First-principles data

| Formula | Space group | Method | Remark | Highest zone-center phonon frequency [cm-1] |
|---|---|---|---|---|
| ordered Sc0.25Al0.75N | Cm, #8 | DFT-PBEsol | without LO-TO splitting | 733 |